Computed values

According to RPBE//rev-vdW-DF2, Rh(cyclohexa-1,3-diene)_ads + O_ads → Rh_ads + cyclo[CH(O)CHCH2CH2CHCH]_ads on the (100) facet of rhodium (chd: 1,3-cyclohexadiene) (remark: the saddle is only one stage's, and another may be higher; a lower path, on which other bonds change too, may exist; the barrier may be too low, as DFT didn't follow the whole path; the barrier may be far too high, as the path may not begin at the reactant's lowest pose; DFT didn't follow the whole path) has an activation energy relative to the separately adsorbed reactants of 1.37 eV.
At the r2SCAN meta-GGA level, interstitial B in RuO2 in P42/mnm (most stable site, B next to 4 O, B taken from B2H6 with release of H2) (remark: not checked against measurements; run without spin, though r2SCAN would give the crystal moments) shows an energy of solution ΔE_sol (ZPE not included) of -1.95 eV and a zero-point-corrected energy of solution ΔE_sol of -2.24 eV.
According to r2SCAN meta-GGA, InAlP2 (P-4m2) with Si on 12.5% of the In sites (1.4×10²¹ cm⁻³) (ordered alloy, periodic array of neutral dopants, at the undoped r2SCAN lattice, no spin-orbit coupling) (remark: not checked against measurements) has a Fermi level relative to the conduction band minimum in the rigid-band model of the undoped host with the same number of electrons of 0.377 eV and a N(E_F) of the undoped host with rigid bands filled to the same electron concentration of 7.2e+21 per eV per cm³.
According to HSE06 on r2SCAN+rVV10 geometries, polar orthorhombic HfO2 (space group 29) with cation-site Ca at 6.25% and compensating O vacancies on 3.12% of the O sublattice (clamped to the polar phase's (111) plane at +2% biaxial strain, in its own lowest orientation, one quasi-random Hf30Ca2O62 cell) (remark: not checked against measurements) has a calculated energy gap (counting any defect levels) of 5.21 eV.